First-principles data

When a ferroelectric Pca2_1 Hf₀.₅Zr₀.₅O₂(001) film sandwiched between Hf(0001) electrodes under short-circuit conditions (8 cation planes thick, ordered alloy, hcp Hf strained to fit the film, abrupt single-domain model, polarization counted from cubic fluorite, polarized from bottom to top, with one O moved from the film's outermost layer into the electrode at the top interface, one per 79 Å², neutral cell) is calculated with r²SCAN+rVV10 (remark: not checked against measurements; the electrode is strained by up to 5.1%), the electrons transferred from defect to bottom-electrode atoms (Bader) is -0.06, the Bader electron transfer from the defect to the top electrode atoms is -0.94, the Bader partial charge of the migrated O is -1.48 e and the depth of the moved O beyond the electrode's first metal plane is 1.14 angstrom.
When a ferroelectric Pca2_1 ZrO₂(001) film sandwiched between Pt(110) electrodes under short-circuit conditions (8 cation planes thick, fcc Pt strained to fit the film, abrupt single-domain model, polarization counted from cubic fluorite, polarized from bottom to top, with one O moved from the film's outermost layer into the electrode at the bottom interface, one per 80 Å², neutral cell) is calculated with r²SCAN+rVV10 (remark: not checked against measurements; the electrode is strained by up to 5.3%; an electrode reconstructed; the defect may be spread over several sites), the electrons transferred from defect to bottom-electrode atoms (Bader) is 0.06, the Bader electron transfer from the defect to the top electrode atoms is -0.01, the Bader partial charge of the migrated O is -0.80 e and the depth of the moved O beyond the electrode's first metal plane is 1.36 angstrom.
We ran r²SCAN+rVV10 on a ferroelectric Pca2_1 Hf₀.₅Zr₀.₅O₂(001) film sandwiched between Mo(110) electrodes under short-circuit conditions (8 cation planes, ordered alloy, strained bcc molybdenum electrodes, atomically sharp interfaces, single domain, cubic-fluorite-referenced polarization pointing from the bottom to the top electrode, one additional O atom between cation planes 6 and 7 from the bottom, areal density one per 79 Å², net charge zero) (remark: not checked against measurements) and found that its electrons transferred from defect to bottom-electrode atoms (Bader) is -0.09, its Bader electron transfer from the defect to the top electrode atoms is -0.46 and its Bader charge of the added O is -1.26 e.